Q: What does r²SCAN give for Al2In2PSb3 (P3m1, #156) (in the In2Al2PAs3 lattice)?
A: The mean distance to the nearest neighbour is 2.487 Å and the mean distance from the Sb site to its 4 nearest neighbours is 2.594 Å.

Task: estimate the r²SCAN result for PdAu3 (P63/mmc, #194) (in the Au3Cu lattice).
Answer: mean distance to the nearest neighbour 2.796 Å and mean distance from the Pd site to its 12 nearest neighbours 2.834 Å

Q: What does HSE06 give for rubidium dichloroiodide (P63/mmc, #194) (in the KICl2 lattice)?
A: The mean distance to the nearest neighbour is 2.705 Å and the mean distance from the Rb site to its 6 nearest neighbours is 3.214 Å.

Task: estimate the r²SCAN result for wolframite indium tantalate (+1% strain along the [010] axis, no transverse cell relaxation).
Answer: mean distance to the nearest neighbour 1.966 Å, shortest distance from Ta to its first shell of neighbours 1.895 Å and longest distance from Ta to its first shell of neighbours 2.134 Å

Task: estimate the HSE06 result for Cu3CsS2 (C2/m, #12) (in the TlCu3S2 lattice).
Answer: mean distance to the nearest neighbour 2.443 Å and mean distance from the Cs site to its 20 nearest neighbours 3.700 Å

Q: What does r²SCAN give for IrMo3Zr2 (R-3m, #166) ([11-20]–[1-100] shear strain: +1.5%)?
A: The mean distance to the nearest neighbour is 2.759 Å, the shortest distance from Zr to its first shell of neighbours is 3.032 Å and the longest distance from Zr to its first shell of neighbours is 3.455 Å.

Q: What does r²SCAN give for AuSr2O2Br (R-3m, #166) (in the Ba2AuO2Br lattice)?
A: The mean distance to the nearest neighbour is 2.448 Å and the mean distance from the Sr site to its 3 nearest neighbours is 2.560 Å.

Task: estimate the r²SCAN result for PtRbF6 (R-3, #148) (in the KPtF6 lattice).
Answer: mean distance to the nearest neighbour 2.016 Å and mean distance from the Rb site to its 12 nearest neighbours 2.903 Å

Task: estimate the r²SCAN result for Sc3GeTe2 (P-3m1, #164) (in the Y3GeTe2 lattice).
Answer: mean distance to the nearest neighbour 2.942 Å and mean distance from the Sc site to its 6 nearest neighbours 3.060 Å

Task: estimate the r²SCAN result for InCdBa2 (Fm-3m, #225) (in the Ba2ZnIn lattice).
Answer: mean distance to the nearest neighbour 3.627 Å and mean distance from the Cd site to its 8 nearest neighbours 3.627 Å

Q: What does r²SCAN give for Zn4ZrY (F-43m, #216) (in the YZrAl4 lattice)?
A: The mean distance to the nearest neighbour is 2.853 Å and the mean distance from the Zn site to its 6 nearest neighbours is 2.713 Å.

Q: What does r²SCAN give for RbNaCdSe2 (I-4m2) (on the lattice of RbNaCdS2)?
A: The mean distance to the nearest neighbour is 2.896 Å and the mean distance from the Se site to its 4 nearest neighbours is 2.717 Å.

Q: What does r²SCAN give for ordered Ga0.6Al0.4As (I-4m2, #119) (in the Ga3Al2P5 lattice)?
A: The mean distance to the nearest neighbour is 2.365 Å and the mean distance from the As site to its 4 nearest neighbours is 2.366 Å.

Q: What does r²SCAN give for PbMg2SiSb4 (I-4, #82) ((001) plane strained biaxially by +1.6%, remaining dimensions unchanged)?
A: The mean distance to the nearest neighbour is 2.714 Å, the shortest distance from Si to its first shell of neighbours is 2.607 Å and the longest distance from Si to its first shell of neighbours is 2.607 Å.

Task: estimate the r²SCAN result for AlGa2Ti (I-4m2, #119) (in the ZrGa2Al lattice).
Answer: mean distance to the nearest neighbour 2.748 Å and mean distance from the Ti site to its 12 nearest neighbours 2.916 Å

Task: estimate the r²SCAN result for NiFeP (P-62m, #189) ([11-20]–[0001] shear strain: +3.6%).
Answer: mean distance to the nearest neighbour 2.254 Å, shortest distance from Ni to its first shell of neighbours 2.193 Å and longest distance from Ni to its first shell of neighbours 2.305 Å